{"formula": "alpha-Al₂O₃", "case": "complex of gallium on the aluminum site and an oxygen vacancy, spin-polarized, total moment 1 μB at charge state -1 and 0 μB at charge state -2", "xc": "HISS", "remark": "this method missed its lab check", "(-/2-) level relative to the valence band maximum [eV]": 7.99, "(-/2-) level's depth below the conduction band minimum [eV]": 1.46}
{"formula": "zinc-blende GaAs", "sg": "F-43m, No. 216", "case": "complex of beryllium on the gallium site and an arsenic vacancy, N↑ − N↓ equivalent to 0 μB at q = 0 and 1 μB at q = -1, higher-lying local minimum at q = 0", "xc": "hybrid DFT (HSE06)", "remark": "one charge is never the lowest (negative U)", "(0/-) level relative to the valence band maximum [eV]": 1.11, "(0/-) level's depth below the conduction band minimum [eV]": 0.24}
{"formula": "rhombohedral LaAlO₃", "sg": "R-3c, No. 167", "case": "complex of nitrogen on the oxygen site and a lanthanum vacancy, ground-state configuration in each charge state", "xc": "hybrid DFT (HSE06)", "remark": "its two charges lie on unlike sites or axes; not checked against measurements", "(2+/+) level relative to the valence band maximum [eV]": 1.40}
{"formula": "β-Si₃N₄", "case": "complex of phosphorus on the silicon site and a nitrogen vacancy, at the N site with 3 Si neighbors (average distance 1.74 Å), spin moment 1 μB in the +1 charge state and 0 μB in the 0 charge state", "xc": "DD-r²SCAN", "remark": "one charge is never the lowest (negative U)", "(+/0) level relative to the valence band maximum [eV]": 2.14, "(+/0) level's depth below the conduction band minimum [eV]": 4.81}
{"formula": "additional zinc atom in the amorphous SrTiO₃ matrix", "case": "average of the lowest-energy sites of the cells", "xc": "DFT (r2SCAN)", "remark": "not checked against measurements; a learned potential made the glass; a charge between them is left out, as it didn't stay on the guest", "(2+/0) level relative to the valence band maximum [eV]": 3.06}
{"formula": "hexagonal La2O3", "sg": "P-3m1", "case": "Ge on La's site next to interstitial O, in its lowest form at each charge", "xc": "DFT (r2SCAN)", "remark": "the pair may not be bound; not checked against measurements", "(2+/+) level relative to the valence band maximum [eV]": 0.13, "pressure coefficient of ε(+2/+1) − E_V [meV/GPa]": -51, "pressure coefficient of the (+2/+1) transition level relative to the conduction band, as depth below the CBM [meV/GPa]": 53}
{"formula": "HfZrO₄", "sg": "Cmmm, No. 65", "case": "platinum on the zirconium site", "xc": "hybrid DFT (HSE06)", "remark": "spin-orbit coupling matters here, and is left out; less sure for a partly filled d or f shell; the host's gap may be too narrow", "(+/0) level relative to the valence band maximum [eV]": 0.83, "(+/0) level's depth below the conduction band minimum [eV]": 4.53, "(2-/4-) level relative to the valence band maximum [eV]": 4.00, "(2-/4-) level's depth below the conduction band minimum [eV]": 1.36}
{"formula": "diamond cubic Si", "sg": "Fd-3m, No. 227", "case": "complex of substitutional bismuth and substitutional tellurium, spin-polarized, total moment 0 μB at charge state +1 and 1 μB at charge state 0", "xc": "HISS", "remark": "it has rearranged away from the named sites; depends on the cell's size; this method missed its lab check", "(+/0) level relative to the valence band maximum [eV]": 1.34, "(+/0) level's depth below the conduction band minimum [eV]": 0.07}